Computed values

[HISS] an O vacancy with 2 N in place of 2 O beside it near the interface of amorphous HfO2 on amorphous In3GaZn2O8, 0.1 Å into the amorphous HfO2 from interface 1 (remark: one site in one model; a metastable level in HSE06; the glass itself may hold the carrier; a nearby site is lower; a lower state of another sort isn't counted; the defect moves or rebonds away from this site; includes a wider rearrangement of the stack; the same calculation in HSE06 missed its lab check): +2/+1 trap level above the valence band edge of amorphous In3GaZn2O8 = 2.78 eV
[TASK] an O vacancy with added N near the interface of amorphous Al2O3 on amorphous In3GaZn2O8, 0.6 Å into the amorphous In3GaZn2O8 from interface 2 (remark: one site in one model; the same calculation in HSE06 missed its lab check): 0/-1 trap level above the valence band edge of amorphous In3GaZn2O8 = 1.01 eV